Calculated properties

The reaction O-La(iPrCp)2* + H2O + H2O → O-La(iPrCp)(OH)* + iPrCpH + H2O (co-reactant's ligand exchange; following O-H* + La(iPrCp)3 → O-La(iPrCp)2* + iPrCpH; the grafted La is bonded to two O and two OH of the surface) on α-cristobalite SiO$_2$(101) surface with 4.9 single silanol groups/nm² (calculated in a cell of 1.63 square nanometers) was studied in transition-state theory on r2SCAN+rVV10 (remark: this method missed its lab check on barriers; a higher saddle may lie on the way; the products lie above the transition state), where its common logarithm of the rate coefficient in s⁻¹ for reaction from the adsorbed state at T = 100 °C equals -4.2, its common logarithm of the rate coefficient in s⁻¹ for reaction from the adsorbed state at T = 200 °C equals -0.5, its common logarithm of the rate coefficient in s⁻¹ for reaction from the adsorbed state at T = 300 °C equals 1.9 and its common logarithm of the rate coefficient in s⁻¹ for reaction from the adsorbed state at T = 400 °C equals 3.6.